{"compound": "SbGa5As6", "space_group": "P31m", "method": "PET-MAD-S 1.6 (machine-learned potential)", "bulk modulus [GPa]": 54}
{"compound": "HfTeO4", "space_group": "Cmmm", "method": "MACE-MPA-0+D3(BJ) (machine-learned potential)", "bulk modulus [GPa]": 184}
{"compound": "trigonal MgBeO2", "space_group": "#156", "method": "SevenNet-0 (machine-learned potential)", "bulk modulus [GPa]": 135}
{"compound": "PbHfO3", "space_group": "Pm-3m", "system": "on the lattice of PbTiO3", "experiment": "unstrained PbHfO3 (orthorhombic perovskite, Pbam): bulk modulus 142 GPa", "method": "GGA-PBEsol", "bulk modulus [GPa]": 321}
{"compound": "tetragonal VInBa2O6", "space_group": "#123", "method": "PET-MAD-S 1.6 (machine-learned potential)", "bulk modulus [GPa]": 143}
{"compound": "AgCd2CCl", "space_group": "P4/mmm", "method": "GGA-PBE", "bulk modulus [GPa]": 72}
{"compound": "orthorhombic Ni5Pt3CoFe3", "space_group": "#25", "method": "EAM (force field)", "bulk modulus [GPa]": 184}
{"compound": "trigonal ScGe2SbSe5", "space_group": "#156", "method": "DFT-LDA", "bulk modulus [GPa]": 54}
{"compound": "orthorhombic MnRuO4", "space_group": "#47", "method": "SevenNet-l3i5 (machine-learned potential)", "bulk modulus [GPa]": 165}
{"compound": "diamond-cubic Ge", "space_group": "Fd-3m", "experiment": "bulk modulus 77 GPa (experimental reference value)", "method": "GGA-PBE", "bulk modulus [GPa]": 60}
{"compound": "tetragonal Pb3CdSeTe3", "space_group": "#123", "method": "PET-OMat-S (machine-learned potential)", "bulk modulus [GPa]": 40}
{"compound": "wurtzite GaN", "space_group": "P63mc", "experiment": "bulk modulus 204 GPa (300 K)", "method": "GGA-PBEsol", "bulk modulus [GPa]": 192}